| Compound | Space group | Method | Formation enthalpy [eV/atom] |
|---|---|---|---|
| Cs₂BaSnTe₄ | I-42m | r2SCAN+rVV10 | -1.16 |